Simulation summary

## diamond-cubic Ge in Fd-3m, P on Ge's site next to a vacancy of Ge, at the measured lattice, charge -3, C3v symmetry
DFT-PBEsol results
P–Ge separation averaged over 3 neighbours of the defect's phosphorus atom (64-site supercell, single-k-point sampling): 2.395 Å